1. ordered PtS₀.₂Se₁.₆Te₀.₂ [P3m1], neutral Se vacancy (V_Se) (site 8 of 8), 45-atom cell, from the pure elements: r2SCAN+D3(BJ) formation energy 1.61 eV
2. Ba3Zn2Sn2 [C2/m], neutral Sn interstitial, 28-atom cell: mBEEF density of states within about 0.4 eV of the Fermi level 0.541 states/eV per atom
3. Zr₃IrGa₅ [P31m], neutral Zr vacancy (V_Zr), 27-atom cell, from the pure elements: r²SCAN formation energy 2.50 eV
4. SrMgZnGe₂ [I4̄m2], neutral Ge-on-Zn antisite (Ge_Zn), 25-atom cell: r²SCAN mean outward shift of the defect site's first shell of neighbours 0.070 Å, largest shift of a host atom 0.070 Å
5. Cr₃HfTi₂N₆ [P3m1]: BEEF-vdW density of states within about 0.4 eV of the Fermi level 0.379 states/eV per atom, spin polarisation near the Fermi level 6.74 %, largest spin moment on one atom 2.610 μB
6. LaPtI [P3̄m1]: PET-MAD-S 1.6+D3(BJ) (machine-learned potential) (remark: doubtful: it relaxed to a cell whose proportions differ from the given one's by over 8%; without LO-TO splitting) highest zone-center phonon frequency 159 cm⁻¹
7. Mg₃Au₂Ag₂ [R3̄m]: r2SCAN+SOC theoretical band gap 0.00 eV
8. β-Sr₂GeN₂, (110) surface plane, 4.8 Å film: r²SCAN surface energy 0.71 J/m²
9. CaGa₂SiN₄ [I4̄2m], (100) surface plane, 12.3 Å film: LDA (remark: doubtful: it includes the strain energy of another functional's geometry) surface energy 2.61 J/m²
10. delta′-Ti2N [I41/amd], La substituting for Ti, 1 in 20: LDA density of states within about 0.4 eV of the Fermi level 0.586 states/eV per atom
11. YPt2Ge [P63/mmc], (11-20) surface, 10.8 Å film: HSE06 theoretical band gap 0.00 eV
12. Mo₃RuFe₈ [P3m1], neutral Mo vacancy (V_Mo) (next to 12 Fe and 4 Mo), 36-atom cell, from the pure elements: GGA-PBEsol formation energy 3.81 eV
13. Ta₄Rh₅In [P4/mmm], (110) surface plane, 4.1 Å film: r²SCAN density of states within about 0.2 eV of the Fermi level 0.749 states/eV per atom
14. SrNi₄O₈ [R3̄m], Ir-on-Ni substitution (Ir_Ni) (site 1 of 2), 1 in 8: GGA-PBEsol density of states within about 0.4 eV of the Fermi level 0.622 states/eV per atom, largest spin moment on one atom 1.166 μB
15. BaRh4Sn6 [I-42m]: PET-OMAD-S (machine-learned potential) bulk modulus 107 GPa
16. NbW₆CN₆ [P3m1], As-on-N substitution (As_N) (site 4 of 6), 16.7% As: r²SCAN lattice constant a 2.916 Å, lattice constant c 20.96 Å, mean distance from the doped site to its 6 nearest neighbours 2.590 Å, change in volume per atom 7.060 %
17. ordered Sc₀.₅Al₀.₅N [P2/m], neutral H interstitial (Hᵢ), 24-atom cell, from the pure elements: LDA (remark: doubtful: it includes the strain energy of another functional's geometry) formation energy 1.46 eV
18. Ti₂CSb [R3̄m], N-on-C substitution (N_C), 1 in 7: GGA-PBEsol substitution energy -1.80 eV
19. ordered Mg₀.₈Zn₀.₂S₀.₂Te₀.₆Se₀.₂ [P1]: SevenNet-l3i5 (machine-learned potential) formation energy -0.93 eV per atom
20. WNiSi, slab model of the (001) surface, about 10 Å thick (on the ordered crystal's own axes), with Co for the outermost W: LDA (remark: doubtful) work function 4.83 eV
21. CoAuCu₄Sn₆ [P3̄m1], (101̄0) surface plane, 10.6 Å film: GGA-PBEsol (remark: doubtful) density of states within about 0.2 eV of the Fermi level 0.555 states/eV per atom
22. TaWS2Se2, sheet: r²SCAN (remark: doubtful) work function 5.86 eV
23. 3R-ScCuO₂, Bi-on-Cu substitution (Bi_Cu), 1 in 7: BEEF-vdW net spin moment of the cell 2 μB
24. molybdenum mononitride (MoN) [P6₃/mmc], Rh-on-Mo substitution (Rh_Mo) (site 1 of 2), 1 in 16: OFR2 (remark: doubtful: it includes the strain energy of another functional's geometry) substitution energy 2.04 eV
25. gadolinium orthovanadate (GdVO₄) [I4₁/amd], Ti-on-Gd substitution (Ti_Gd), 1 in 6: HSE06 (remark: doubtful) theoretical widest gap near the Fermi level 2.245 eV
26. Ti₁₀Si₇ [P3̄1m], Ga-on-Si substitution (Ga_Si) (12-fold site), 1 in 14: r²SCAN substitution energy 0.78 eV
27. beta-trisilicon tetranitride, Rh-on-Si substitution (Rh_Si), 1 in 18: r²SCAN theoretical widest gap near the Fermi level 2.182 eV, theoretical gap between filled and empty levels 0.610 eV [experimental value: undoped Si3N4 (amorphous): band gap = 5.0 eV (298 K)]
28. Sc₃In₂Te₆ [C2/m], (110) surface plane, 11.9 Å film: GGA-PBEsol electron affinity 4.67 eV
29. Ge7Si9 [Cm], neutral Si vacancy (site 1 of 9), 48-atom cell, Si-rich: r²SCAN (remark: doubtful) formation energy 3.21 eV
30. NbCu₂ [I4/mmm]: r2SCAN+SOC volume 13.7 Å³ per atom
31. Nb₅Pt [P1̄]: r²SCAN theoretical band gap 0.00 eV
32. TiS2I2, Cl substituting for S (site 1 of 2) in a sheet, 1 in 12: vdW-DF-C09 (remark: doubtful) ionization potential 5.33 eV